Computed values

With r2SCAN, we obtain for HgZnPdF₆ (space group P3̄1c) a magnetic moment per atom of 0.00 μB/atom. With r2SCAN, we obtain for SrVSeO6 (space group P-31c) a V quadrupolar coupling magnitude of 10.1 MHz, a highest NQR transition frequency for V of 2.15 MHz, a principal EFG component V_zz at the Se site of -0.81 ×10²¹ V/m², an asymmetry parameter of the electric field gradient at Se of 0.88, a principal EFG component V_zz at the O site of 12.3 ×10²¹ V/m² and an asymmetry parameter of the electric field gradient at O of 0.27. With r2SCAN, we obtain for BaSi7P10 (space group P1) a hole mass 34° off the c-axis of 0.75 m0, a m_h at 10° to the (100) plane normal of 1.4 m0 and a hole mass 35° off the (010) normal of 5.5 m0. With r2SCAN, we obtain for V₂Ru₃Zn (space group P4/mmm) an E_form of -0.37 eV atom⁻¹.